Calculated properties

Within r2SCAN with HSE06 band edges, O vacancy in La4NiO8 (Cmmm) (site 4j at 0 0.31 0.5) (remark: further charges may be stable; By its imaginary polar vibration the perfect crystal would distort at 0 K, and these numbers are for the undistorted form) is found to have a unpaired electrons (charge +2) of 0.00 and a unpaired electrons (charge +1) of 1.

S on F's site in CaF2 (Pnma) (site 4c at 0.48 0.25 0.84) was studied in r2SCAN with HSE06 band edges (remark: further charges may be stable), where its emission width at 300 K (electron capture at charge 0) equals 0.72 eV.

A substitutional magnesium impurity at the indium site in monoclinic indium antimonate (P21/c) was studied in r2SCAN with HSE06 band edges (remark: further charges may be stable), where its zero phonon line (electron capture at charge 0) equals 1.76 eV, its relaxation energy (electron capture at charge 0) equals 1.02 eV, its mean phonon energy (electron capture at charge 0) equals 55 meV, its lower bound on the Huang Rhys factor (electron capture at charge 0) equals 18.8, its classical barrier to nonradiative capture (electron capture at charge 0) equals 0.13 eV and its emission peak if radiative (electron capture at charge 0) equals 0.74 eV.

A substitutional phosphorus impurity at the silicon site paired with an oxygen monovacancy in zircon-type ZrSiO4 was studied in DFT-HSE06 (remark: some electrons of P_Si(-3) may be the host's own), where its binding energy (positive if they attract) (Fermi level at the host's own trapped electron's level) equals 1.45 eV.